{"formula": "α-cristobalite SiO2(101) with a single-silanol density of 4.9 nm⁻²", "case": "band of the rock of CH3 bonded to C (mixed with the Si-O stretch of O bonded to Al and Si; the 2nd highest in wavenumber of 5 such; 3 modes per cell) at the reacting site after the step O-SiMe3* + [AlMe2(OiPr)]2 → O-Al2Me3(OiPr)2* + SiMe4 (earlier: SiMe3(NMe2) binds at O-H and loses NMe2 as HNMe2), computational cell 1.6 nm² in area", "xc": "rev-vdW-DF2", "remark": "not checked against measurements; the product may have lower forms", "infrared intensity (per cell, field normal to the surface) [km/mol]": 230}